First-principles data

crystal  symmetry  case  lab value  method  computed E_gap [eV]
ordered Cd₀.₇₅Hg₀.₂₅Te  P3m1  -  Cd0.75Hg0.25Te (alloy, F-43m): optical gap = 1.15 eV (film, electrodeposited as x = 0.72, annealed at 300 C with Hg loss, optical absorption)  RS-DDH  0.87
AgAu₂TeSe₃Cl  Cm  -  -  DFT-HSE06  1.71
Ca2AuSi  Fm-3m  -  -  DFT-PBEsol  0.00
MgNbZnNi  F-43m  -  -  LAK  0.00
MgCd₅S₂Te₄  P3m1  -  -  GW (G₀W₀@r2SCAN)  1.19
SnCGeSi₅  Pmm2  +4.5% shear strain between [001] and [010]  -  DFT-r2SCAN  0.00
Li₂InAlSeS₃  P1  -  -  DFT-HSE06  3.78
MgZn3Y2Si4  Fmmm  -  -  DFT-HSE06  0.00
InAlBSb₃  P3m1  -  -  DFT-HSE06  0.00
ZrO2  P42/nmc  -  band gap = 5.8 eV (tetragonal)  DFT (LDA)  3.98
La₂CuGaSb  P4/mmm  -  -  DFT-HSE06  0.00
Na2NiZnO4  P2/m  +2.4% uniaxial strain along [100], other dimensions held  -  PBEsol+DMFT  0.00
FeCo₃Ga₄  P4/mmm  -  -  HISS  0.00
strontium metatantalate  P-31m  -  SrTa2O6 (orthorhombic, Pnma): band gap = 4.4 eV  evGW0@PBEsol  6.64
ZrSeHCl  R3m  -  -  MVS  2.31
KClF  I4/mmm  -  -  B1WC  4.48